Y3Pt4 intermetallic [R-3] was studied in DFT (r2SCAN), where its volume equals 20.5 Å^3/atom.
Within DFT (PBE), the rubidium bismuth arsenide Rb6BiAs [P4/mmm] (at 4.5 gigapascals) is found to have a volume of 34.3 Å^3/atom.